Relaxed structures from a DFT study of AlH(CH3) adsorbed on Al/Ni-terminated NiAl(110) precovered with 3.2 CH2CHCH2 per nm²

They can include metastable forms and reference structures, such as a clean host or a free molecule. Learned potentials proposed many of the starting structures, and made any amorphous part.

A slab (Al33C10H19Ni32), relaxed in rev-vdW-DF2 with the first 32 atoms held:
94
Lattice="9.9787 0 0 -3.3262 9.408 0 0 0 22.5" pbc="T T F"
Ni 0 0 6
Al 2.495 0 6
Ni 4.989 0 6
Al 7.484 0 6
Al -0.832 2.352 6
Ni 1.663 2.352 6
Al 4.158 2.352 6
Ni 6.652 2.352 6
Ni -1.663 4.704 6
Al 0.832 4.704 6
Ni 3.326 4.704 6
Al 5.821 4.704 6
Al -2.495 7.056 6
Ni 0 7.056 6
Al 2.495 7.056 6
Ni 4.989 7.056 6
Al 0.832 1.176 8.037
Ni 3.326 1.176 8.037
Al 5.821 1.176 8.037
Ni 8.316 1.176 8.037
Ni 0 3.528 8.037
Al 2.495 3.528 8.037
Ni 4.989 3.528 8.037
Al 7.484 3.528 8.037
Al -0.832 5.88 8.037
Ni 1.663 5.88 8.037
Al 4.158 5.88 8.037
Ni 6.653 5.88 8.037
Ni -1.663 8.232 8.037
Al 0.832 8.232 8.037
Ni 3.326 8.232 8.037
Al 5.821 8.232 8.037
Ni 4.973 0.018 9.997
Al 7.499 0.021 10.034
Ni 6.659 2.347 10.017
Al 5.773 4.679 10.034
Al 2.467 7.063 10.046
Ni 4.97 7.072 9.989
Ni -3.325 9.402 10.044
Ni 1.676 2.358 10.063
Al 4.155 2.382 10.086
Al 9.142 2.352 10.082
Ni -1.651 4.723 10.107
Al 0.802 4.7 10.124
Ni 3.297 4.725 10.109
Al -2.472 7.083 10.086
Al -0.825 9.397 10.088
Ni -0.03 7.021 10.199
Ni 6.61 5.845 11.877
Al 0.857 1.135 11.99
Al 5.822 1.148 12.004
Al 7.394 3.534 12.008
Ni 3.328 8.284 11.991
Ni 8.258 1.172 12.131
Ni 3.35 1.266 12.12
Al 2.396 3.591 12.069
Al 4.219 5.944 12.054
Ni 1.721 5.95 12.146
Al 5.779 8.214 12.068
Al 0.816 8.333 12.057
Ni -0.064 3.332 12.241
Ni -1.733 8.28 12.225
Ni 4.931 3.563 12.255
Al -0.817 5.81 12.272
H 1.627 5.749 13.705
Al 2.631 7.252 13.944
C 3.72 1.486 14.116
C 8.353 1.47 14.155
C 8.922 2.812 14.184
C 3.917 2.938 14.156
C -1.223 7.656 14.235
C -2.37 8.476 14.211
C 0.333 3.096 14.263
C 5.169 3.582 14.309
C -1.267 6.188 14.261
H 3.024 3.549 14.366
H 8.234 3.638 14.409
H 4.588 0.932 14.507
H 7.707 5.814 14.515
H 6.653 8.013 14.49
H -0.273 8.134 14.505
H 1.057 0.097 14.563
H 8.996 0.699 14.594
H 2.814 1.148 14.637
H 7.347 1.399 14.584
H 0.986 2.272 14.573
H 6.006 2.975 14.668
H 0.641 4.067 14.653
H 5.183 4.615 14.661
H -0.502 5.743 14.912
C 2.727 7.47 15.899
H 3.319 8.355 16.178
H 1.722 7.583 16.337
H 3.192 6.589 16.371

A slab (Al33C10H19Ni32), relaxed in rev-vdW-DF2 with the first 32 atoms held:
94
Lattice="9.9787 0 0 -3.3262 9.408 0 0 0 22.5" pbc="T T F"
Ni 0 0 6
Al 2.495 0 6
Ni 4.989 0 6
Al 7.484 0 6
Al -0.832 2.352 6
Ni 1.663 2.352 6
Al 4.158 2.352 6
Ni 6.652 2.352 6
Ni -1.663 4.704 6
Al 0.832 4.704 6
Ni 3.326 4.704 6
Al 5.821 4.704 6
Al -2.495 7.056 6
Ni 0 7.056 6
Al 2.495 7.056 6
Ni 4.989 7.056 6
Al 0.832 1.176 8.037
Ni 3.326 1.176 8.037
Al 5.821 1.176 8.037
Ni 8.316 1.176 8.037
Ni 0 3.528 8.037
Al 2.495 3.528 8.037
Ni 4.989 3.528 8.037
Al 7.484 3.528 8.037
Al -0.832 5.88 8.037
Ni 1.663 5.88 8.037
Al 4.158 5.88 8.037
Ni 6.653 5.88 8.037
Ni -1.663 8.232 8.037
Al 0.832 8.232 8.037
Ni 3.326 8.232 8.037
Al 5.821 8.232 8.037
Ni 0.016 0.002 10.031
Al 2.553 0.019 10.043
Ni 1.637 2.34 10.031
Ni 6.62 2.358 10.032
Ni 3.335 4.695 10.046
Al 2.5 7.033 10.037
Ni 5.008 7.048 10.019
Ni 1.706 9.4 10.043
Al 7.532 0.017 10.068
Al 4.153 2.327 10.092
Al 9.127 2.329 10.09
Al 0.837 4.695 10.091
Al 5.84 4.7 10.09
Ni 0.006 7.02 10.093
Al 7.489 7.011 10.09
Ni -1.619 4.727 10.159
Ni -1.595 8.257 11.896
Al 0.91 1.099 12.038
Al 2.486 3.509 12.001
Al 7.466 3.497 12.019
Al 4.248 5.841 12.027
Al 0.874 8.24 12.03
Ni 3.379 8.191 11.986
Al 5.858 8.188 12.047
Al 5.913 1.099 12.052
Ni 0.018 3.411 12.1
Ni 4.984 3.439 12.136
Ni 1.805 5.82 12.148
Ni 6.658 5.857 12.226
Ni 8.373 1.123 12.307
Ni 3.376 1.163 12.274
Al -0.689 5.857 12.271
H 1.807 5.533 13.698
Al 2.56 7.195 13.934
C -0.114 3.091 14.115
C 4.632 3.247 14.137
C -0.536 1.689 14.199
C 4.39 1.804 14.185
C 7.393 5.674 14.25
C -1.246 6.268 14.235
C 6.196 6.417 14.203
C 3.123 1.193 14.331
H 0.246 0.94 14.401
H 5.266 1.167 14.383
C 8.107 1.267 14.366
H -1.265 7.354 14.417
H 3.78 3.835 14.517
H 7.316 4.62 14.542
H 5.276 5.932 14.542
H 6.248 7.481 14.471
H 0.869 3.288 14.564
H -0.849 3.765 14.567
H 3.083 0.165 14.697
H 7.911 0.261 14.739
H 2.3 1.826 14.676
H 7.374 2.018 14.681
H 5.551 3.552 14.653
H -0.514 5.779 14.894
C 2.614 7.398 15.893
H 3.006 8.377 16.206
H 1.599 7.293 16.312
H 3.24 6.62 16.359

A slab (Al33C10H19Ni32), relaxed in rev-vdW-DF2 with the first 32 atoms held:
94
Lattice="9.9787 0 0 -3.3262 9.408 0 0 0 22.5" pbc="T T F"
Ni 0 0 6
Al 2.495 0 6
Ni 4.989 0 6
Al 7.484 0 6
Al -0.832 2.352 6
Ni 1.663 2.352 6
Al 4.158 2.352 6
Ni 6.652 2.352 6
Ni -1.663 4.704 6
Al 0.832 4.704 6
Ni 3.326 4.704 6
Al 5.821 4.704 6
Al -2.495 7.056 6
Ni 0 7.056 6
Al 2.495 7.056 6
Ni 4.989 7.056 6
Al 0.832 1.176 8.037
Ni 3.326 1.176 8.037
Al 5.821 1.176 8.037
Ni 8.316 1.176 8.037
Ni 0 3.528 8.037
Al 2.495 3.528 8.037
Ni 4.989 3.528 8.037
Al 7.484 3.528 8.037
Al -0.832 5.88 8.037
Ni 1.663 5.88 8.037
Al 4.158 5.88 8.037
Ni 6.653 5.88 8.037
Ni -1.663 8.232 8.037
Al 0.832 8.232 8.037
Ni 3.326 8.232 8.037
Al 5.821 8.232 8.037
Ni 5.028 0.04 10.047
Ni 1.656 2.355 10.02
Al 5.807 4.667 10.04
Al 2.484 7.054 10.023
Ni 4.999 7.07 9.981
Al -0.82 9.348 10.031
Ni 6.654 9.394 10.03
Al 7.514 0.019 10.051
Ni 6.627 2.295 10.145
Al 9.141 2.347 10.074
Al 4.182 2.389 10.086
Ni -1.628 4.718 10.078
Al 0.833 4.671 10.123
Ni 3.317 4.724 10.085
Al -2.452 7.077 10.082
Ni -0.011 6.968 10.179
Ni 3.315 1.147 11.879
Ni 6.672 5.85 11.883
Al 0.902 1.097 11.97
Al 7.463 3.536 12.006
Al 4.266 5.914 12.028
Ni 3.392 8.213 11.961
Al 0.85 8.264 12.008
Ni 8.349 1.153 12.111
Al 2.488 3.511 12.068
Ni 1.76 5.91 12.092
Al 5.832 8.19 12.081
Ni 0.017 3.316 12.222
Ni 4.966 3.595 12.238
Ni -1.658 8.254 12.237
Al 5.836 1.072 12.306
Al -0.781 5.781 12.277
H 1.714 5.698 13.654
Al 2.647 7.229 13.907
C 8.603 1.465 14.121
C -0.798 2.808 14.168
C 0.594 3.077 14.22
C 4.303 3.878 14.222
C 5.165 1.496 14.252
C 5.359 2.948 14.282
C -1.149 6.149 14.292
C -1.072 7.61 14.27
C -2.186 8.467 14.263
H 4.105 1.213 14.362
H 8.51 3.63 14.447
H 9.262 0.696 14.538
H 1.255 2.242 14.486
H 3.302 3.527 14.498
H 4.509 4.906 14.539
H -0.098 8.064 14.492
H 1.299 0.09 14.587
H 7.621 1.397 14.595
H 6.344 3.319 14.582
H 0.922 4.039 14.616
H 7.825 5.792 14.565
H 6.826 8.044 14.56
H -0.371 5.677 14.908
H 5.779 0.932 14.97
C 2.709 7.435 15.865
H 3.399 8.237 16.168
H 3.042 6.502 16.346
H 1.714 7.675 16.275

A slab (Al33C10H19Ni32), relaxed in rev-vdW-DF2 with the first 32 atoms held:
94
Lattice="9.9787 0 0 -3.3262 9.408 0 0 0 22.5" pbc="T T F"
Ni 0 0 6
Al 2.495 0 6
Ni 4.989 0 6
Al 7.484 0 6
Al -0.832 2.352 6
Ni 1.663 2.352 6
Al 4.158 2.352 6
Ni 6.652 2.352 6
Ni -1.663 4.704 6
Al 0.832 4.704 6
Ni 3.326 4.704 6
Al 5.821 4.704 6
Al -2.495 7.056 6
Ni 0 7.056 6
Al 2.495 7.056 6
Ni 4.989 7.056 6
Al 0.832 1.176 8.037
Ni 3.326 1.176 8.037
Al 5.821 1.176 8.037
Ni 8.316 1.176 8.037
Ni 0 3.528 8.037
Al 2.495 3.528 8.037
Ni 4.989 3.528 8.037
Al 7.484 3.528 8.037
Al -0.832 5.88 8.037
Ni 1.663 5.88 8.037
Al 4.158 5.88 8.037
Ni 6.653 5.88 8.037
Ni -1.663 8.232 8.037
Al 0.832 8.232 8.037
Ni 3.326 8.232 8.037
Al 5.821 8.232 8.037
Al 2.532 0.04 10.04
Ni 1.645 2.344 10.042
Ni 6.628 2.363 10.043
Al 2.475 7.044 10.039
Ni 4.994 7.076 10.034
Ni -3.322 9.406 9.993
Ni 1.684 9.384 9.994
Al 7.502 0.034 10.066
Al 4.138 2.345 10.091
Al 9.106 2.34 10.075
Al 0.814 4.715 10.092
Ni 3.321 4.7 10.067
Al 5.821 4.722 10.089
Ni -0.016 7.05 10.124
Al 7.471 7.028 10.098
Ni -1.63 4.743 10.209
Ni -1.664 8.328 11.897
Al 0.795 1.15 12.01
Al 5.776 1.143 12.004
Al 7.382 3.545 12.043
Al 2.409 3.561 12.025
Al 4.182 5.898 12.017
Ni 3.291 8.245 11.984
Ni -0.041 3.417 12.069
Ni 4.945 3.496 12.14
Al 0.797 8.334 12.061
Al 5.786 8.277 12.062
Ni 1.733 5.884 12.161
Ni 6.588 5.949 12.23
Ni 8.186 1.189 12.298
Ni 3.238 1.259 12.267
Al -0.754 5.915 12.296
H 1.65 5.612 13.707
Al 2.513 7.227 13.94
C -0.013 2.817 14.031
C 4.769 3.224 14.148
C 8.594 2.309 14.165
C 3.493 2.507 14.154
C 6.192 6.656 14.178
C 3.345 1.105 14.32
H 2.602 3.129 14.345
C 7.268 5.747 14.259
C -1.298 6.148 14.284
C 8.267 0.951 14.354
H 0.71 2.066 14.396
H 7.816 3.045 14.406
H 6.41 7.703 14.426
H 0.177 3.766 14.548
H 5.212 6.329 14.539
H 5.585 2.636 14.597
H 4.709 4.21 14.627
H 7.016 4.734 14.583
H -1.162 7.207 14.555
H 9.062 0.273 14.677
H 4.218 0.541 14.665
H 2.396 0.718 14.698
H 7.275 0.691 14.727
H -0.665 5.512 14.918
C 2.647 7.382 15.9
H 3.277 8.226 16.218
H 3.065 6.463 16.341
H 1.645 7.524 16.338

A slab (Al32C9H15Ni32), relaxed in rev-vdW-DF2 with the first 32 atoms held:
88
Lattice="9.9787 0 0 -3.3262 9.408 0 0 0 22.5" pbc="T T F"
Ni 0 0 6
Al 2.495 0 6
Ni 4.989 0 6
Al 7.484 0 6
Al -0.832 2.352 6
Ni 1.663 2.352 6
Al 4.158 2.352 6
Ni 6.652 2.352 6
Ni -1.663 4.704 6
Al 0.832 4.704 6
Ni 3.326 4.704 6
Al 5.821 4.704 6
Al -2.495 7.056 6
Ni 0 7.056 6
Al 2.495 7.056 6
Ni 4.989 7.056 6
Al 0.832 1.176 8.037
Ni 3.326 1.176 8.037
Al 5.821 1.176 8.037
Ni 8.316 1.176 8.037
Ni 0 3.528 8.037
Al 2.495 3.528 8.037
Ni 4.989 3.528 8.037
Al 7.484 3.528 8.037
Al -0.832 5.88 8.037
Ni 1.663 5.88 8.037
Al 4.158 5.88 8.037
Ni 6.653 5.88 8.037
Ni -1.663 8.232 8.037
Al 0.832 8.232 8.037
Ni 3.326 8.232 8.037
Al 5.821 8.232 8.037
Ni 4.971 0.026 10.003
Al 7.498 0.013 10.047
Ni 6.667 2.347 10.031
Al 5.777 4.678 10.047
Al 2.482 7.076 10.005
Ni 4.973 7.057 10.005
Ni 6.648 9.403 10.049
Al -0.832 2.358 10.089
Ni 1.687 2.354 10.052
Al 4.164 2.377 10.09
Ni -1.665 4.725 10.101
Al 0.793 4.686 10.098
Ni 3.326 4.711 10.059
Ni -0.047 7.034 10.145
Al -2.484 7.084 10.099
Al -0.825 9.397 10.096
Ni 6.571 5.856 11.901
Ni 1.7 5.968 11.924
Al 5.837 1.136 12.008
Al 0.866 1.154 11.984
Al 2.417 3.618 12.049
Al 7.404 3.554 12.02
Ni 3.298 8.239 11.953
Ni 3.372 1.25 12.118
Ni 8.271 1.188 12.142
Al 4.126 5.954 12.129
Al 5.763 8.222 12.079
Al 0.843 8.277 12.075
Ni -0.025 3.389 12.245
Ni -1.735 8.294 12.221
Ni 4.94 3.577 12.254
Al -0.824 5.833 12.25
C 3.742 1.489 14.113
C 8.399 1.475 14.16
C 8.945 2.828 14.182
C 3.954 2.938 14.161
C -1.101 7.72 14.219
C -2.3 8.459 14.233
C 0.35 3.139 14.264
C 5.212 3.571 14.307
C -1.029 6.255 14.273
H 3.069 3.557 14.373
H 8.244 3.642 14.412
H -0.176 8.265 14.444
H 4.601 0.923 14.509
H 6.762 7.938 14.531
H 1.071 0.088 14.573
H 9.061 0.718 14.592
H 2.829 1.163 14.628
H 7.402 1.386 14.606
H 1.02 2.323 14.559
H 6.049 2.953 14.645
H 0.637 4.105 14.68
H 5.238 4.6 14.67
H -1.956 5.802 14.658
H -0.153 5.899 14.83
